First-principles data

Within r2SCANh, GePt35S36 (space group Pmm2) is found to have a net magnetic moment μ of 0.00 μB/atom.
Within r²SCAN, the LaNi2PSb(112) surface (space group P4/nmm) (spin polarization neglected) is found to have a specific surface energy of 1.13 J m-2.